First-principles data

r2SCAN run on Bi1 In3 Na4 S8 (space group #166) finished: average phonon frequency of the Na atoms = 149 cm⁻¹, average phonon frequency of the Bi atoms = 88 cm⁻¹, average phonon frequency of the In atoms = 111 cm⁻¹, average phonon frequency of the S atoms = 212 cm⁻¹